Computed values

Within r²SCAN, xenotime ytterbium(III) phosphate (300 K) is found to have a third-order force as a percentage of the second-order force for classical thermal displacements of 13, a four-phonon percentage of the total scattering rate of heat-carrying phonons of 7 and a percent of lattice heat conduction due to interband phonon tunneling of 2.